{"formula": "O vacancy with added H near the SiO2/Si(001) interface", "case": "5.3 Å into the amorphous SiO2 from interface 1", "xc": "HISS", "remark": "one site in one model; not checked against measurements", "energy of the passivation reaction with respect to free H2 molecules, for a Fermi level at the center of the Si bandgap (negative values exothermic) [eV]": 0.92}